DFT (r2SCAN) run on La2AgAl (P4/mmm) finished: unscreened intraband plasma energy = 3.59 eV, smallest principal Drude plasma energy ħω_p = 3.34 eV, position of the lowest plasmon resonance = 11.50 eV, plasmonic quality factor −ε1/ε2 at 633 nm = 0.35, opaque-surface solar absorptance α_sol = 39 %, visible light transmittance of a 10 nm film = 25 %
r²SCAN+rVV10 run on LaAgBi2 (P4/nmm) finished: Bader volume averaged over La sites = 23.8 Å³, Bader volume averaged over Ag sites = 21.5 Å³, Bader volume averaged over Bi sites = 33.5 Å³
r²SCAN+rVV10 shifted to the HSE06 gap run on NaAcTe2 (R-3m) finished: ordinary refractive index at 589 nm = 2.75, refractive index for 589 nm light polarised parallel to the c-axis = 2.62
DFT (r2SCAN) run on Ba3YZr2O9 (P-3m1) finished: magnetic polarization J = 0.050 T, spin polarization at EF = -92 %
DFT (r2SCAN) run on VRhGe (Pnma) finished: net spin moment = 0.00 μ_B/atom
DFT (r2SCAN) run on Y2PtSn2 (C2/m) finished: Drude plasma energy ħΩ_p = 2.65 eV, square root of the mean-square Fermi velocity = 3.50 ×10⁵ m/s, ρλ = 27.7 ×10⁻¹⁶ Ω m², ωp,min = 2.19 eV, largest principal value of ωp = 3.00 eV, ρλ product along the best axis = 23.8 ×10⁻¹⁶ Ω m²
r²SCAN+rVV10 shifted to the HSE06 gap run on ordered Rb0.25Na0.5Li0.25Cl (Cmcm) finished: n∞ = 1.59, ε∞ = 2.52, refractive index at a wavelength of 589 nm = 1.60, birefringence in the long-wavelength limit = 0.005, birefringence (λ = 589 nm) = 0.005, Abbe number = 51
DFT (r2SCAN) run on Ag15In4Sb (P4/mmm) finished: ρλ figure of merit along the worst transport axis = 14.5 ×10⁻¹⁶ Ω m²
r²SCAN+rVV10 run on Tl4VSe4 (I-42m) finished: heat of formation = -0.49 eV/atom
DFT (r2SCAN) run on Zr2W4Al3C3 (C2/c) finished: Bader volume averaged over Zr sites = 14.2 Å³, Bader volume averaged over W sites = 18.8 Å³, Bader volume averaged over Al sites = 11.8 Å³, Bader volume averaged over C sites = 10.2 Å³
r²SCAN+U run on Na2LaCeF8 (I-4m2) finished: net spin moment = 0.08 μ_B/atom
DFT (r2SCAN) run on Sr6InSi2 (Immm) finished: theoretical band gap = 0.00 eV
r²SCAN shifted to the HSE06 gap+SOC run on Ca2AuAs (Fm-3m) finished: n∞ = 6.49, ε∞ = 42.2, refractive index at a wavelength of 589 nm = 3.22, photon energy hν at the 1 per micron onset of direct absorption = 0.21 eV, theoretical absorption threshold measured from the band-gap energy = 0.16 eV, photon energy hν at the 10 per micron onset of direct absorption = 0.70 eV
hybrid DFT (HSE06) run on Cs2NaMnF6 (I4/mmm) finished: theoretical band gap = 3.56 eV
DFT (r2SCAN) run on Pd2Zn3Al2 (C2/m) finished: elastic shear modulus = 53.9 GPa, modulus of elasticity in tension = 143 GPa, Poisson coefficient = 0.33, ρ_calc = 7.76 g/cm^3, bulk modulus = 137 GPa, universal elastic anisotropy index = 3.3
DFT (r2SCAN) run on Mo5Cr4 (I4/mmm) finished: avg. Bader charge (Mo) = -0.15 e, avg. Bader charge (Cr) = 0.19 e